Computed values

1. ordered In0.5Al0.5Sb (P3m1, No. 156): DFT (r2SCAN) conduction-band effective mass 0.13 m_e
2. LiNbS3 (R3c): optB86b-vdW conduction-band effective mass 0.77 m_e
3. In4GaAl2P7 (R3m, No. 160), [0001] axis strained by -3%, remaining dimensions unchanged: DFT-PBEsol conduction-band effective mass 0.15 m_e
4. YLu2ScO6 (R3, No. 146), under biaxial strain of +1% in the (11-20) plane: DFT (r2SCAN) conduction-band effective mass 0.53 m_e
5. aluminum arsenate (AlAsO4) (I-4, No. 82), under biaxial strain of +1.6% in the (001) plane: DFT-PBE conduction-band effective mass 0.65 m_e
6. Cd5HgS6 (P3m1), +2.25% shear strain between [0001] and [11-20]: DFT-PBEsol conduction-band effective mass 0.09 m_e
7. NbFeP (F-43m, No. 216): DFT (r2SCAN) conduction-band effective mass 0.29 m_e
8. BaPbZr2O6 (Pmm2): DFT (LDA) conduction-band effective mass 0.65 m_e
9. metatelluric acid (H2TeO4) (P212121, No. 19), under biaxial strain of -2.25% in the (001) plane, other dimensions fixed: r2SCAN+D3(BJ) conduction-band effective mass 0.54 m_e
10. In4TeSe2S (P3m1): PBEsol+D3 (remark: doubtful: the gap is so narrow that the bands may be inverted) conduction-band effective mass 0.05 m_e
11. strontium hydride fluoride (SrHF) (F-43m, No. 216): TPSS (remark: doubtful) conduction-band effective mass 2.65 m_e
12. ordered PbSe0.5Te0.5 (Pmn21, No. 31): rev-vdW-DF2 conduction-band effective mass 0.14 m_e
13. SnGe2SiO8 (P3), at 5 GPa: DFT-PBE conduction-band effective mass 0.52 m_e
14. vacancy-ordered double perovskite cesium tellurium chloride, -1% [110] uniaxial strain: DFT (LDA) (remark: doubtful) conduction-band effective mass 0.48 m_e
15. HfMoO5 (Pm, No. 6), under biaxial strain of +1.5% in the (001) plane: DFT-PBE (remark: doubtful: the k-points may have missed a band edge, or a crossing of bands) conduction-band effective mass 0.93 m_e
16. Hf3GeO8 (Pmm2, No. 25), at 12 GPa: DFT-PBEsol conduction-band effective mass 0.46 m_e